crystal	space group	functional	density [g/cm³]	energy above competing phases [meV/atom]	cohesive energy [eV/atom]
NaPbSbTe3	Pmn21, No. 31	r2SCAN+rVV10	6.30	8	2.93